Simulation summary

Calculations on Mg$_2$CdZnTe$_4$ (P3m1) (ordered P3m1 structure with 10% unlike-atom pairs) with GGA-PBEsol yield an average volume per atom of 32.2 Å³ per atom.

Calculations on CdSiN2 (R3m) with PET-MAD-S 1.6 (machine-learned potential) yield an average volume per atom of 12.1 Å³ per atom.

With GGA-PBE, we obtain for CaMn2Sb2 (P-3m1) an average volume per atom of 25.7 Å³ per atom.

Calculations on Mg2CrMoO8 (Amm2) (-0.75% uniaxial strain along [100]) with LDA+U yield an average volume per atom of 12.1 Å³ per atom.